Calculated properties

1. atomic Cl adsorbed on bare bixbyite In2O3(111), coverage 0.56 per nm²: r²SCAN+rVV10 shortest adsorbate–surface Cl–In distance 2.64 angstrom
2. DMAC (AlMe2Cl) on bare In0.5Ga0.5As(110), molecular adsorption, coverage 0.69 nm⁻²: r²SCAN+rVV10 (remark: the alloy is an ordered stand-in) shortest adsorbate–surface Cl–In distance 2.65 angstrom, shortest adsorbate–surface Al–As distance 2.54 angstrom, largest adsorption-induced change in Al-Cl bond length 0.170 angstrom, largest adsorption-induced change in Al-C bond length 0.034 angstrom
3. atomic Cl adsorbed on InP(100)-(2×2), ending in P dimers with one H each, coverage of 0.72 × 10¹⁴ cm⁻²: r²SCAN+rVV10 (remark: a self-trapped state could be lower; the gap nearly closes, so it's sensitive to the cell and method) shortest adsorbate–surface Cl–In distance 2.74 angstrom